r²SCAN+rVV10 with HSE06 band edges predicts that P-3m1 PdTe2(0001) on P-3m1 HfS2(0001) (remark: this method failed a lab check: a barrier's change between two metals on one substrate) has an electron barrier height of 0.30 eV and a hole barrier height of 1.54 eV.
r²SCAN with HSE06 band edges predicts that LaSi2 on top of GaAs (100) (remark: this method failed a lab check: a barrier's change between two contacts on one III–V crystal; this method failed a lab check: a barrier's change between two nitrides or other such compounds on Si or Ge) has an electron barrier height of 0.24 eV and a hole barrier height of 0.99 eV.
r²SCAN with HSE06 band edges gives PtTe2 on top of 6H-SiC (0001) (remark: this method failed its lab check) an electron barrier height of 0.51 eV and a hole barrier height of 2.40 eV.
r²SCAN with hybrid band edges predicts that amorphous Hf0.6Dy0.4O1.8 on 4H-SiC (remark: a learned potential made the glass; this method failed a lab check: barrier for electrons; 4f levels left out) has a conduction band offset (CBO, the insulator minus the semiconductor) of 0.59 eV.
r²SCAN+rVV10 with HSE06 band edges gives ZrB12 (110) (Fm-3m) on InAs (110) (F-43m) (remark: this method failed a lab check: a barrier's change between two metals on one substrate) an electron barrier height of -0.42 eV and a hole barrier height of 0.71 eV.
r2SCAN predicts that Ir_Ni at the NiSi(001)/Si(001) interface (sheet concentration of 1.12×10¹⁴ atoms/cm²) (remark: an idealized interface; this method failed its lab check) has an electron injection barrier at the contact of 0.68 eV and a Schottky barrier height to p-type material, φ_Bp of 0.10 eV.
r²SCAN+rVV10 with HSE06 band edges gives Cmcm ZrSi2(021) on Cmc21 BaMgF4(010) (remark: this method failed a lab check: a barrier's change between two metals on one substrate) an electron barrier height of 3.66 eV and a hole barrier height of 5.81 eV.
r²SCAN with HSE06 band edges predicts that SrSi on β-Ga2O3(001) (remark: this method failed its lab check) has an electron barrier height of -0.12 eV and a hole barrier height of 4.30 eV.
r²SCAN with hybrid band edges gives the amorphous ZrO2–SiGe3 interface (remark: a learned potential made the glass; this method failed its lab check) a conduction band offset (CBO, the insulator minus the semiconductor) of 1.693 eV and a valence band offset (VBO, barrier for holes from the semiconductor into the insulator) of 2.937 eV.
r²SCAN+rVV10 with HSE06 band edges gives Al(111) on ZnAl2O4(001) (spinel structure) an electron barrier height of 2.03 eV.
r²SCAN+rVV10 with HSE06 band edges gives Zn (0001) (P6_3/mmc) on LaAlO3 (110) (Pm-3m) (remark: this method failed a lab check: a barrier's change between two metals on one substrate) an electron barrier height of 0.89 eV and a hole barrier height of 3.98 eV.
r²SCAN+rVV10 with HSE06 band edges predicts that the Ru (0001)–GaS monolayer interface (remark: this method failed a lab check: a barrier's change between two contacts, against spectra) has an electron barrier height of 0.903 eV and a hole barrier height of 2.372 eV.
r²SCAN+rVV10 with HSE06 band edges predicts that V (111) (Im-3m) on GeS (100) (Pnma) (remark: this method failed a lab check: a barrier's change between two metals on one substrate) has an electron barrier height of 0.79 eV and a hole barrier height of 0.90 eV.
r²SCAN+rVV10 with HSE06 band edges gives a film of Pb (001) on BaO-ended cubic perovskite-structured BaTiO3 (001) an electron barrier height of 2.07 eV.
r²SCAN+rVV10 with HSE06 band edges gives P4/mmm TiAl(110) on F-43m InP(110) (remark: this method failed a lab check: a barrier's change between two metals on one substrate) an electron barrier height of 0.38 eV and a hole barrier height of 1.00 eV.
r²SCAN with HSE06 band edges gives Ni2Ge on c-BN(001) (remark: this method failed its lab check) an electron barrier height of 3.29 eV and a hole barrier height of 2.49 eV.